transition-state theory on r2SCAN+rVV10 (no better than guessing on published processes) gives the initial uptake of HfCl4 after the inhibitor trimethylamine (100 Pa; a layer with a one-molecule gap in each cell wherever it stays) on bare W(110) versus amorphous Si$_{3}$N$_{4}$ with 4.3 NH$_{2}$ and 4.3 NH per nm² (precursor partial pressure 10 Pa) (remark: this method missed its lab check on sticking probabilities; first steps on ideal surfaces, not a film's selectivity; one patch of a glass that a learned potential made; the limits are for a further step that takes 1 s or no time; the slab has a lower form; this approach missed its lab check on selectivity; uptake on Si3N4 may be too high; uptake on W(110) is rough) a lower bound on log10(r$_{uptake}$ on W(110) / r$_{uptake}$ on Si$_{3}$N$_{4}$) at 250 °C of -1.2, a lower bound on log10(r$_{uptake}$ on W(110) / r$_{uptake}$ on Si$_{3}$N$_{4}$) at 350 °C of -3.8, an upper bound on log10 of the uptake-rate ratio, W(110) to Si$_{3}$N$_{4}$, at 250 °C of 0.0 and an upper bound on log10 of the uptake-rate ratio, W(110) to Si$_{3}$N$_{4}$, at 350 °C of 0.0.